An Ir-for-Co substitution in cubic La3CoSn in Pm-3m, No. 221 (1 in 8) was studied in MS-PBEl (remark: doubtful: it includes the strain energy of another functional's geometry), where its substitution energy equals -0.6 eV.

An Au-for-Co substitution in tetragonal CoTe in P4/nmm, No. 129 (1 in 16) was studied in MS1 (remark: doubtful: it includes the strain energy of another functional's geometry), where its substitution energy equals 0.2 eV.

Within r2SCAN, Cu substituting for Mg (10-fold site) in BaMg9Al3 in C2/m (1 in 36) (remark: doubtful) is found to have a substitution energy of -0.1 eV.

Within vdW-DF-cx, a S-for-O substitution (next to 2 Al and 2 Ga) in orthorhombic CuGa3Al2O8 in Imm2, No. 44 (1 in 16) (remark: doubtful: it includes the strain energy of another functional's geometry) is found to have a substitution energy of 3.5 eV.

Within MACE-MPA-0 (machine-learned potential), a Se-for-As substitution in orthorhombic ordered AlP0.5As0.25Sb0.25 in Amm2, No. 38 (1 in 6) is found to have a substitution energy of -0.1 eV.

Sb substituting for Sn in Nb6IrSn in Pm-3 (1 in 4) was studied in vdW-DF3-opt2 (remark: doubtful: it includes the strain energy of another functional's geometry), where its substitution energy equals 0.0 eV.

A Sr-for-In substitution in cubic AuIn2 in Fm-3m, No. 225 (1 in 16) was studied in r2SCAN+SOC, where its substitution energy equals -0.5 eV.

Fe substituting for V in VPt2S6 in P-3m1 (1 in 4) was studied in HSE06 (remark: doubtful: it includes the strain energy of another functional's geometry), where its substitution energy equals 2.1 eV.

An Ag-for-Pd substitution (14-fold site) in tetragonal Mg2Pd5P2 in P4/mmm, No. 123 (1 in 20) was studied in r2SCAN+SOC (remark: doubtful: it includes the strain energy of another functional's geometry), where its substitution energy equals 0.7 eV.

Within PBEsol, an As-for-Se substitution (next to 1 Y) in monoclinic Ba2YInSe5 in P21, No. 4 (1 in 20) is found to have a substitution energy of 2.7 eV.

A Ga-for-Sn substitution in hexagonal SnSSe in P63mc, No. 186 (1 in 8) was studied in MACE-MPA-0+D3(BJ) (machine-learned potential), where its substitution energy equals 0.2 eV.

Ba substituting for La in LaIrAl6 in P4/mmm (1 in 4) was studied in optB88-vdW (remark: doubtful: it includes the strain energy of another functional's geometry), where its substitution energy equals 0.5 eV.